Calculated properties

GGA-PBEsol run on CaMnCl6 (R-3) finished: magnetic moment per atom = 0.38 Bohr magnetons per atom